zirconium copper phosphide Zr5CuP3 (P63/mcm); DFT-r2SCAN; cell volume per atom: 17.2 Å^3/atom
TmPdPb intermetallic (P-62m); DFT-PBE; ρ: 11.86 g/cm³; energy relative to competing phases: 6 meV atom⁻¹; density of states at the Fermi energy: 0.34 per eV per atom
NiMn2I2 (P-3m1); r²SCAN+rVV10; maximum local magnetic moment: 3.99 μB; μ0M: 0.00 T; absolute DOS spin polarization at EF: 0.0 %; FM stabilisation energy against the most favourable competing order: -12 meV per magnetic atom
Ba3OsON4 (I4/mcm); DFT-HSE06; calculated band gap: 2.38 eV
SmBiPo (Pnma); r²SCAN+rVV10; enthalpy of formation: -1.10 eV per atom
cesium silver fluoride Cs4Ag2F11 (P4mm); DFT-r2SCAN; cell volume per atom: 21.6 Å^3/atom
In2ZrBr6 (I4/m); DFT-HSE06; calculated smallest direct band-gap energy Eg,dir: 3.24 eV
cesium oxide Cs2O (Pn-3m); DFT-PBE; total magnetic moment per atom: 0.00 μ_B/atom